Simulation summary

When the (100) surface of HfPt7 [I4/mmm] (5.9 Å film) is calculated with DFT-r2SCAN, the D(E) averaged from about 0.2 eV below to about 0.2 eV above E_F is 0.977 states/eV per atom.
We ran DFT-PBEsol on the Ba₅O₄ (101) surface [I4/m] (9.3 Å film) and found that its D(E) averaged from about 0.2 eV below to about 0.2 eV above E_F is 0.387 states/eV per atom.
We ran r²SCAN+SOC on the BaAuSn (11-20) surface [P6₃/mmc] (9.4 Å film) and found that its D(E) averaged from about 0.2 eV below to about 0.2 eV above E_F is 1.076 states/eV per atom.
When the Y₄RuCu₂Zn (11-20) surface [R-3m] (4.9 Å film) is calculated with r²SCAN+D3(BJ), the D(E) averaged from about 0.2 eV below to about 0.2 eV above E_F is 0.846 states/eV per atom.
When V₄Mo₅ [I4/mmm] is calculated with SCAN+rVV10, the D(E) averaged from about 0.2 eV below to about 0.2 eV above E_F is 0.643 states/eV per atom.
We ran DFT-HSE06 on the Sc₄Ir₃Ag (11-20) surface [R-3m] (6.8 Å film) and found that its D(E) averaged from about 0.2 eV below to about 0.2 eV above E_F is 0.527 states/eV per atom.
When ScAlGe [I4/mmm] is calculated with DFT-HSE06, the D(E) averaged from about 0.2 eV below to about 0.2 eV above E_F is 0.314 states/eV per atom.
When the Sc₂ZrCoCu₂Al₃ (010) surface [Amm2] (5.7 Å film) is calculated with DFT-HSE06, the D(E) averaged from about 0.2 eV below to about 0.2 eV above E_F is 0.603 states/eV per atom.
We ran DFT-HSE06 on a thin (100)-oriented layer of ScAgGa (about 9 Å thick ({11-20} on the underlying hexagonal axes), with Pd for the outermost Ag) and found that its D(E) averaged from about 0.2 eV below to about 0.2 eV above E_F is 0.537 states/eV per atom.
We ran r²SCAN+rVV10 on the ordered W₀.₈Mo₀.₂ (100) surface [I4/m] (10.6 Å film) and found that its D(E) averaged from about 0.2 eV below to about 0.2 eV above E_F is 0.649 states/eV per atom.
When a thin (11-20)-oriented layer of Ti₂SnN (about 8 Å thick (on the ordered crystal's own axes), with Si for the outermost Sn) is calculated with vdW-DF-cx, the D(E) averaged from about 0.2 eV below to about 0.2 eV above E_F is 0.613 states/eV per atom, the spin polarization near the Fermi level is -1.93 % and the maximum local spin moment is 0.083 μ_B.
When the (100) surface of Mg3Zn2 [Immm] (4.4 Å film) is calculated with DFT-PBEsol (remark: doubtful), the D(E) averaged from about 0.2 eV below to about 0.2 eV above E_F is 0.419 states/eV per atom.
We ran r²SCAN+D3(BJ) on a two-dimensional structure of TaMoS₂Se₂ [P2/m] (1 layer) and found that its D(E) averaged from about 0.2 eV below to about 0.2 eV above E_F is 0.466 states/eV per atom.
When a thin (110)-oriented layer of LaCu₂SnSb (about 9 Å thick ({100} on the underlying tetragonal axes), with Ag for the outermost Cu) is calculated with DFT-r2SCAN (remark: doubtful), the D(E) averaged from about 0.2 eV below to about 0.2 eV above E_F is 0.386 states/eV per atom.
We ran HISS on the In₃Sn (100) surface [I4/mmm] (9.4 Å film) (remark: doubtful) and found that its D(E) averaged from about 0.2 eV below to about 0.2 eV above E_F is 0.492 states/eV per atom.
We ran HISS on the Ta₂W (001) surface [Cmcm] (9.2 Å film) and found that its D(E) averaged from about 0.2 eV below to about 0.2 eV above E_F is 0.709 states/eV per atom.
We ran DFT-HSE06 on PtNi₂Sn₄ [R-3m] and found that its D(E) averaged from about 0.2 eV below to about 0.2 eV above E_F is 0.265 states/eV per atom.
When the Ti₅VGa₆ (001) surface [Immm] (11.7 Å film) is calculated with DFT-PBEsol, the D(E) averaged from about 0.2 eV below to about 0.2 eV above E_F is 0.753 states/eV per atom.
We ran rev-vdW-DF2 on the BaSrPt (11-20) surface [P3m1] (11.0 Å film) and found that its D(E) averaged from about 0.2 eV below to about 0.2 eV above E_F is 0.473 states/eV per atom.
When the TiNb₄Mo₅ (101) surface [P4/mmm] (12.5 Å film) is calculated with HISS, the D(E) averaged from about 0.2 eV below to about 0.2 eV above E_F is 0.629 states/eV per atom.
We ran DFT-PBEsol on the MgAuAg₃ (001) surface [Cmcm] (8.1 Å film) and found that its D(E) averaged from about 0.2 eV below to about 0.2 eV above E_F is 0.342 states/eV per atom.
We ran BLYP on the TiVGe (001) surface [P4/nmm] (21.0 Å film) and found that its D(E) averaged from about 0.2 eV below to about 0.2 eV above E_F is 0.892 states/eV per atom, its spin polarization near the Fermi level is 21.29 % and its maximum local spin moment is 0.679 μ_B.
When TaV₂Fe₃ [P4/mmm] is calculated with DFT-HSE06, the D(E) averaged from about 0.2 eV below to about 0.2 eV above E_F is 0.187 states/eV per atom.
We ran DFT-r2SCAN on the (10-10) surface of WTi2O6 [P-31m] (17.2 Å film) and found that its D(E) averaged from about 0.2 eV below to about 0.2 eV above E_F is 0.342 states/eV per atom, its spin polarization near the Fermi level is 90.29 % and its maximum local spin moment is 0.678 μ_B.
When the Y₂FeC₂ (001) surface [C2/m] (11.3 Å film) is calculated with HSE12s, the D(E) averaged from about 0.2 eV below to about 0.2 eV above E_F is 0.215 states/eV per atom, the spin polarization near the Fermi level is -10.67 % and the maximum local spin moment is 2.546 μ_B.
We ran DFT-PBEsol on Sr₄Mg₃Zn₂ [C2/m] and found that its D(E) averaged from about 0.2 eV below to about 0.2 eV above E_F is 0.841 states/eV per atom, its isotropic shear modulus μ (Hill approximation) is 10.66 GPa, its E_Hill is 27.42 GPa, its polycrystalline Poisson's ratio ν (Hill average) is 0.287, its speed of sound (longitudinal, polycrystalline) is 3.344 km s⁻¹ and its transverse wave speed c_T in a polycrystalline solid is 1.828 km s⁻¹.
When the Ta₂NbW₅ (100) surface [I4/mmm] (9.0 Å film) is calculated with DFT-PBEsol (remark: doubtful), the D(E) averaged from about 0.2 eV below to about 0.2 eV above E_F is 0.698 states/eV per atom.
When the (0001) surface of Sc4Ir3 [R-3m] (14.6 Å film) is calculated with mBEEF, the D(E) averaged from about 0.2 eV below to about 0.2 eV above E_F is 0.594 states/eV per atom.
When the (10-10) surface of NbAu2 [P6/mmm] (16.0 Å film) is calculated with DFT-PBEsol, the D(E) averaged from about 0.2 eV below to about 0.2 eV above E_F is 0.691 states/eV per atom.
When the tetragonal U₃Si (101) surface (9.7 Å film) is calculated with r²SCAN+SOC, the D(E) averaged from about 0.2 eV below to about 0.2 eV above E_F is 2.365 states/eV per atom.
When the La₂Ni₂Sn (100) surface [P4/mbm] (3.7 Å film) is calculated with DFT-r2SCAN, the D(E) averaged from about 0.2 eV below to about 0.2 eV above E_F is 0.919 states/eV per atom.
We ran DFT-r2SCAN on the MoRh₄ (110) surface [I4/m] (12.8 Å film) and found that its D(E) averaged from about 0.2 eV below to about 0.2 eV above E_F is 1.141 states/eV per atom.